rev-vdW-DF2 predicts that the band of the Hf-O stretch of O bonded to Ga and Hf (mixed with the Ga-O stretch of O bonded to Ga and Hf; one mode per cell) at the reacting site after the step Ga-O-H* + HfCl4 → Ga-O-HfCl3* + HCl (earlier: GaMe3 binds at O-H and loses Me as CH4, then H2O replaces the grafted group's Me with OH, releasing CH4 (twice)) on α-cristobalite SiO2(101) with 4.9 single silanols per nm² (1.6 nm² cell) (remark: the product may have lower forms) has a mean length of the bonds involved in the stretch of 1.897 Å.